DFT results

r2SCAN+rVV10//rev-vdW-DF2 run on Mo(CH2CHCH2)Cp(CO)2 adsorbed on Mo(110) precovered with 9.1 NH per nm², 1.75 nm² surface supercell (remark: the same calculation in rev-vdW-DF2 missed its lab check on clean surfaces; the layer has a lower arrangement that the search missed) finished: adsorption energy E_ads (negative = bound) = -3.59 eV
HSE06 ΔSCF on r2SCAN+rVV10 geometries run on clean Si(100)-p(2×2) surface with asymmetric dimers, F atom (bonded to S; one of 4 alike) of intact adsorbed SF4, surface concentration Γ = 0.85 nm⁻² (remark: not checked against measurements; at best metastable, as a reacted form is lower) finished: ΔBE F 1s vs. gaseous SF₄ reference averaged over 4 F atoms bonded to S = -4.32 eV